formula  space group  case  functional  remark  result
orthorhombic Mn2CrSrF8 (1 0 0)  Cmmm  10.5 Å film  AM05  not the ground state  magnetic moment 1.17 μB/atom
trigonal PtBi2 (platinum dibismuthide)  P-3m1  neutral platinum self-interstitial (Pt_i), 27-atom cell, Bi-rich  PBEsol  -  formation energy 0.26 eV
monoclinic Ge2Bi2Se5 (0 1 0)  Cm  8.6 Å film  TM  doubtful: it includes the strain energy of another functional's geometry  surface energy 0.27 J/m2
rhombohedral SrSnO3 (strontium stannate)  R-3c  (11-20) face, 8.6 Å film  r2SCAN+D3(BJ)-ATM  -  electron affinity 4.44 eV
rhombohedral Cd4NaAs3 (11-20)  R-3m  11.1 Å film  LDA  -  density of states within about 0.2 eV of the Fermi level 0.088 states/eV per atom
tetragonal W5V4Nb (1 1 0)  P4/mmm  4.4 Å film  vdW-DF2  -  work function 4.82 eV
tetragonal Au4MgBa2Si3  P-4m2  -  PBEsol  -  density of states within about 0.4 eV of the Fermi level 0.422 states/eV per atom
trigonal Sn2TaSSe5  P3m1  neutral missing selenium atom (V_Se) (site 4 of 5), 36-atom cell  r2SCAN+D3(BJ)  -  mean outward shift of the defect site's first shell of neighbours -0.010 Å; largest shift of a host atom 0.628 Å
FeF2 (iron(II) fluoride)  -  (001) thin film, about 10 Å thick, with H for the outermost F  HSE06  -  magnetic moment 1.33 μB/atom
trigonal Rh2MoTi3 (10-10)  P-3m1  11.3 Å film  AM05  -  density of states within about 0.2 eV of the Fermi level 0.652 states/eV per atom
orthorhombic AlRu4Ti3  Pmmm  neutral missing titanium atom (V_Ti) (14-fold site), 32-atom cell  BEEF-vdW  -  density of states within about 0.4 eV of the Fermi level 0.579 states/eV per atom
Mg2Pd9In  P4/mmm  neutral Mg vacancy, 24-atom cell, from the pure elements  r2SCAN+SOC  doubtful: it includes the strain energy of another functional's geometry  formation energy 3.24 eV